DFT results

According to r²SCAN+rVV10, a surface Hf atom (bonded to 6 O, and to Cl of the adsorbate; 1.2 Å below the adsorbate-free surface's top heavy atom; one of 5 alike) beside reacted Si2Cl6 (split into Cl4Si2 (on Hf and O) and 2 × Cl (on Hf)) on bare monoclinic HfO2(-111) (coverage 0.76 per nm²) (remark: other products may be lower) has a shortest bond length Hf-O of 1.99 Å, a longest bond length Hf-O of 2.42 Å and a bond length Hf-Cl (to the adsorbate) of 3.11 Å.